Calculated properties

| compound | symmetry | system | functional | remark | result |
|---|---|---|---|---|---|
| Sn3Bi | I-42d, No. 122 | - | DFT-PBEsol | - | lowest zone-center optical phonon frequency (negative if imaginary) 16.03 cm⁻¹ |
| NaGeBiTe3 | P3m1 | -1% uniaxial strain along [0001] | SCAN | - | computed band gap 1.0 eV |
| Hf3Zr2TiPd6 | Cmm2 | - | r2SCAN+D3(BJ) | doubtful: it includes the strain energy of another functional's geometry | E_form -0.6 eV per atom |
| Ti7Ni6 | R-3m, No. 166 | biaxially strained by -0.75% in the (0001) plane | DFT-r2SCAN | - | volume per atom 13 Å^3/atom |
| Ta4RhSn | I422, No. 97 | - | DFT-PBEsol | without LO-TO splitting | highest-frequency Γ mode without LO–TO splitting 296 cm⁻¹ |
| n = 2 Ruddlesden–Popper Sr3Ti2O7 | - | biaxially strained by -4.5% in the (110) plane | PET-OMat-S+D3(BJ) (machine-learned potential) | - | strain energy per atom 55.79 meV/atom; avg. in-plane stress (+ = tension) -16.55 GPa |
| Na3InCl6 | R3, No. 146 | pressurized to 2 GPa | DD-r2SCANH | - | computed band gap 7.3 eV |
| Ru4Rh2NiAl7 | C2/m, No. 12 | - | DFT-PBEsol | - | lowest zone-center optical phonon frequency (negative if imaginary) 143.1 cm⁻¹ |
| Au2Cu | Cmcm, No. 63 | biaxially strained by +2% in the (001) plane | WC | - | density of states N(E) averaged over approximately E_F ± 0.2 eV 0.296 states/eV per atom |
| ZrSnPtS6 | P3m1 | - | PET-MAD-S 1.6+D3(BJ) (machine-learned potential) | - | lowest zone-center optical phonon frequency (negative if imaginary) 28.03 cm⁻¹ |
| NaVBr6 | F-43m | - | HSEsol | - | onset of the high-absorption region (α ≥ 10/μm) 1.596 eV; reflectance at 589 nm 50.00 %; refractive index at a wavelength of 589 nm 1.622; extinction coefficient κ (λ = 589 nm) 2.470; refractive index at a wavelength of 193 nm 1.076; extinction coefficient κ (λ = 193 nm) 0.803 |
| GdCu2Ge2 | I4/mmm, No. 139 | - | PET-OMat-S (machine-learned potential) | - | bulk modulus B 96 GPa |